{"formula": "ilmenite-type CaO3Sn", "xc": "HSE06", "E_f [eV/atom]": -2.30}
{"formula": "BCMoSc", "sg": "Cmcm, no. 63", "xc": "PBEsol", "E_f [eV/atom]": -0.56}